Within r2SCAN+U, perovskite KCoF3 in No. 221 is found to have an energy above hull (E_hull) of 0.0 meV per atom and a crystallographic density Dx of 3.83 g/cm3. Experimentally, it has a density of 3.821 g/cm³ (cubic perovskite, 298 K, X-ray density).

K1 O2 Sb1 in No. 15 was studied in r2SCAN, where its energy above hull (E_hull) equals 0.0 meV per atom, its cohesive energy equals 3.92 eV atom⁻¹, its crystallographic density Dx equals 4.25 g/cm3 and its formation energy with SOC equals -1.646 eV atom⁻¹.